RPBE//rev-vdW-DF2 predicts that SiO* + * → O* + Si* on Al/Ni-terminated NiAl(110), with * a surface site has an activation energy from the adsorbed reactant of 0.61 eV and a transition-state level on the energy profile, with the gas-phase reactant as zero of -1.04 eV.
RPBE//rev-vdW-DF2 predicts that the reaction Ru(cymene)* → Ru(cyclo[C(C(CH3)2)CHCHC(CH3)CHCH])* + H* on Ru(10-11) (cymene: p-cymene) has an activation energy from the adsorbed reactant of 1.06 eV.
RPBE//rev-vdW-DF2 gives breakdown of Ir(CH2CCH2)(CO)3 already adsorbed on iridium (111) into Ir(CO)3* and CH2CCH2* (remark: a lower path, on which other bonds change too, may exist) an activation energy from the adsorbed reactant of 0.80 eV.
optB88-vdW//rev-vdW-DF2 gives the H-transfer step from adsorbed CHCHCHC to the Rh(211) surface, CHCHCHC* → CCHCHC* + H* (remark: the same calculation in rev-vdW-DF2 missed its lab check) an activation energy from the adsorbed reactant of 0.82 eV.